Calculated properties

1. Mg6SeTe5 (P-3m1), (10-10) surface, 7.1 Å film: revPBE VBM depth below vacuum 3.90 eV
2. In2Al2PAs3 (Cm), (010) surface, 4.1 Å film: PBEsol+D3 VBM depth below vacuum 5.38 eV